Calculated properties

Zn2SnO4 [P4122], P on Sn's site; DD-RSH-CAM + a hydrogenic model with r²SCAN's band mass (remark: the host's gap may be too wide; this method missed its lab check); (0/+) level relative to the valence band maximum 4.75 eV; (0/+) level's depth below the conduction band minimum 0.03 eV
3C-silicon carbide [No. 216], substitutional Fe on the Si site, N↑ − N↓ equivalent to 2 μB at q = +2 and 1 μB at q = +1; r²SCAN (remark: the spin is unsure; one charge would lose its carrier to a band; this method missed its lab check); (+/2+) level relative to the valence band maximum -0.02 eV; (+/2+) level's depth below the conduction band minimum 1.74 eV
W-site Nb next to a Se-site O in an unsupported 2H-WSe$_2$ monolayer; r²SCAN+rVV10 (remark: such values missed their lab check); (-/0) level relative to the valence band maximum 0.47 eV; (-/0) level's depth below the conduction band minimum 1.23 eV; position of the 0/-1 defect transition level relative to E$_{vac}$ -4.88 eV
B-tantala, substitutional B on the O site, 8f position, CN = 2 (Ta), average neighbour distance 1.92 Å; r²SCAN with HSE06 band edges (remark: an unsure finite-size correction; the host's gap is unsure); (3+/5+) level relative to the valence band maximum 3.46 eV; (3+/5+) level's depth below the conduction band minimum 1.29 eV
α-aluminum oxide [No. 167], substitutional S on the O site; DD-RSH-CAM (remark: the host's gap may be too wide); (4+/5+) level relative to the valence band maximum 2.36 eV; (4+/5+) level's depth below the conduction band minimum 7.63 eV; (0/4+) level relative to the valence band maximum 3.35 eV; (0/4+) level's depth below the conduction band minimum 6.64 eV
an adatom of F on free-standing monolayer MoS2 (2H) under 4% biaxial tension; HSE (remark: a shallow level, mostly set by the cell's size; such values missed their lab check); (0/+) level relative to the valence band maximum 0.75 eV; (0/+) level's depth below the conduction band minimum 0.54 eV; position of the +1/0 defect transition level relative to E$_{vac}$ -5.41 eV
HZO (HfZrO$_4$) [No. 7], substitutional Sb on the Hf site, N↑ − N↓ equivalent to 0 μB at q = +1 and 1 μB at q = 0; r²SCAN (remark: one charge is never the lowest (negative U); this method missed its lab check); (0/+) level relative to the valence band maximum 2.77 eV; (0/+) level's depth below the conduction band minimum 1.70 eV
Ag interstitial in hydrogenated amorphous silicon nitride (a-SiN:H, 20 at.% H), ensemble mean over amorphous models, lowest-energy site in each; DD-PBE0 on r²SCAN geometries (remark: not checked against measurements; the glass is a bond-switching model; the guest binds to a flaw of the glass in some cells; charge or spin leaves the guest in some cells); (+/2+) level relative to the valence band maximum 0.52 eV
Se adatom on free-standing monolayer GaSe; HSE (remark: the same atoms are lower as another defect; a charge is only barely stable; such values missed their lab check); (-/0) level relative to the valence band maximum 2.72 eV; (-/0) level's depth below the conduction band minimum 0.12 eV; position of the 0/-1 defect transition level relative to E$_{vac}$ -3.59 eV
diamond (carbon), Sn-vacancy complex, lowest formation energy configuration for each q; HSE; (-/0) level relative to the valence band maximum 2.30 eV; dε(0/-1)/dP, referenced to the VBM 3 meV/GPa; pressure coefficient of E$_C$ − ε(0/-1) 3 meV/GPa
InAl$_3$P$_4$ [No. 215], substitutional Pd on the In site, chemically ordered alloy; r²SCAN with HSE06 band edges (remark: less sure for a partly filled d or f shell; the host's gap may be too narrow); (0/+) level relative to the valence band maximum 0.48 eV; (0/+) level's depth below the conduction band minimum 1.92 eV; (-/0) level relative to the valence band maximum 1.20 eV; (-/0) level's depth below the conduction band minimum 1.21 eV; (2-/-) level relative to the valence band maximum 1.95 eV; (2-/-) level's depth below the conduction band minimum 0.45 eV
clausthalite (lead(II) selenide), B interstitial; DD-RSH-CAM (remark: a lower state may be missing; spin-orbit coupling matters here, and is left out; this method missed its lab check); (+/3+) level relative to the valence band maximum 0.49 eV; (+/3+) level's depth below the conduction band minimum 0.04 eV